We ran DFT-PBE on orthorhombic B2Fe2Mn3 (Amm2) and found that its cell volume per atom is 9.6 A^3/atom.
When rhombohedral F4MoN4Si3 (R3m) is calculated with r2SCAN+rVV10, the cell volume per atom is 12.7 A^3/atom.
We ran r2SCAN+rVV10 on CsK2YCl6 (Fm-3m) and found that its cell volume per atom is 39.0 A^3/atom.
When monoclinic CrF4Rb (C2/c) is calculated with r2SCAN+U, the cell volume per atom is 14.8 A^3/atom.